First-principles data

crystal  case  method  shortest Cr-C distance (center to ligand) [Å]  longest Cr-C distance (center to ligand) [Å]  Cr-N distance [Å]  C-Cr-C angle [degrees]  smallest C-Cr-Cp angle [degrees]  largest C-Cr-Cp angle [degrees]
gaseous CrCp(CO)2(NO)  name: dicarbonyl(cyclopentadienyl)(nitrosyl)chromium  ωB97X-D3(BJ)  1.865  2.198  1.656  92  120  121